Crystal; Space group; Case; Functional; Remark; Result; measured
Ba₃NiO₄; R3̄c, #167; Rh atom occupying a Ni lattice site, 1 out of 4; DFT-PBEsol; -; "M_tot per cell 5 μB; highest spin magnetic moment among all atomic sites 1.232 μB"; -
K2PdF3Cl; Amm2; neutral Cl vacancy, 28-atom cell; vdW-DF; -; "M_tot per cell 1 μB; highest spin magnetic moment among all atomic sites 0.769 μB"; -
Li₂CeN₂; P3̄m1, #164; O atom occupying a N lattice site, 1 out of 12; HLE17; -; "M_tot per cell 1 μB; highest spin magnetic moment among all atomic sites 0.505 μB"; -
CoCr₂Se₄; C2/m, #12; -; HISS; -; highest spin magnetic moment among all atomic sites 3.203 μB; -
Mg₂Al₃GaO₈; R3̄m, #166; -; DFT-HSE06; -; formation energy from the elements -2.92 eV per atom; -
Hf₅Ge₃; P6₃/mcm, #193; Mg atom occupying a Hf lattice site (15-fold site), 1 out of 20; r2SCAN+SOC; doubtful: it includes the strain energy of another functional's geometry; substitution energy 1.09 eV; -
Ti4Ir7Si6; Im-3m; Sc substituting for Ti, 1 in 8; DFT-r2SCAN; -; density of states within about 0.4 eV of the Fermi energy 0.427 states/eV per atom; -
YRh₂Bi₂ (010); Pmmn, #59; 4.7 Å thick film; rev-vdW-DF2; doubtful; density of states within about 0.2 eV of the Fermi energy 0.667 states/eV per atom; -
Ge₂N₂O; Cmc2₁, #36; Br atom occupying a N lattice site, 1 out of 16; DFT-r2SCAN; -; substitution energy 4.20 eV; -
TiAlCl₆; R3̄, #148; -; MACE-MPA-0 (machine-learned potential); -; volume 22.6 Å³/atom; -
CrPd₂Au; P4/mmm, #123; Mo atom occupying a Cr lattice site, 1 out of 8; DFT-PBEsol; -; substitution energy 0.25 eV; -
Ti₆C₂N (001); P4₂/mnm, #136; 9.2 Å thick film; DFT (LDA); doubtful: it includes the strain energy of another functional's geometry; surface energy σ 3.37 J/m^2; -
Zr₅Fe₄Rh; P4/mmm, #123; -; DFT-PBEsol; -; lowest ω_opt(Γ) (< 0 if imaginary) 45.37 1/cm; -
Rh₂PdSn (100); I4/mmm, #139; 8.1 Å thick film; r2SCAN+rVV10; doubtful: it includes the strain energy of another functional's geometry; surface energy σ 2.00 J/m^2; -
InAlPSb; R3m; neutral P vacancy (next to 3 Al and 1 In), 32-atom cell, from the pure elements; MACE-MPA-0 (machine-learned potential); -; ΔE_f 1.27 eV; -
full-Heusler Co₂FeAl; -; Li atom occupying a Co lattice site, x_Li = 25%; TM; -; "density of states within about 0.4 eV of the Fermi energy 0.428 states/eV per atom; electron spin polarization in an energy window around E_F -4.81 %; M_tot per cell 8.328 μB; highest spin magnetic moment among all atomic sites 2.672 μB"; -
In₃Se₄ (110); C2/m, #12; 11.4 Å thick film; DFT (LDA); doubtful: it includes the strain energy of another functional's geometry; surface energy σ 0.40 J/m^2; -
Tl₂HgSiSe₄; I4̄2m, #121; neutral Si vacancy, relative to the pure elements, supercell of 32 atoms; DFT-PBEsol; -; ΔE_f 3.35 eV; -
Hf₂Zr₇; P6̄2m, #189; Ti atom occupying a Hf lattice site, 1 out of 6; optPBE-vdW; -; density of states within about 0.4 eV of the Fermi energy 1.204 states/eV per atom; -
In₂Ga₂S₃Se; R3m, #160; neutral S on the In site (site 2 of 2), 32-atom simulation cell; r2SCAN+D3(BJ); -; "M_tot per cell 1 μB; highest spin magnetic moment among all atomic sites 0.385 μB"; -
MnRhCoZn (110); F4̄3m, #216; 4.1 Å thick film; DFT-r2SCAN; -; surface energy σ 1.62 J/m^2; -
ferroelectric LiNbO₃; -; Y atom occupying a Nb lattice site, 1 out of 8; r2SCAN+rVV10; -; "computed largest eigenvalue gap in the neighborhood of the Fermi level 2.535 eV; computed HOMO-LUMO energy gap ΔE_HL 0.818 eV"; undoped LiNbO3 (R3c): band gap = 4.0 eV (approximate)
In₃Sn₄; I4/mmm, #139; Ga atom occupying an In lattice site (next to 8 In and 4 Sn), 1 out of 15; DFT-r2SCAN; doubtful: it includes the strain energy of another functional's geometry; substitution energy 0.25 eV; -
NbFe2In; Fm-3m; (110) surface, 4.3 Å film; DFT-PBEsol; -; E_vac − E_F 4.26 eV; -